Computed values

Formula, Symmetry, Functional, R2SCAN gap with the coupling [eV]
Hg3O(AsO4), P2_1/c, r2SCAN + SOC, 1.88
RbAuSe, Pmma, r2SCAN + SOC, 1.31
KBeInCl4, P21/m, r2SCAN + SOC, 4.25
PaCu5, F-43m, r2SCAN + SOC, 0.22
Cs2TlSc3F12, R-3m, r2SCAN + SOC, 5.41
potassium hexafluorogallate (K3GaF6), P2_1/c, r2SCAN + SOC, 7.10
potassium metathiosilicate (K2SiS3), P-1, r2SCAN + SOC, 3.26
C7H10O6, P2_1, r2SCAN + SOC, 4.91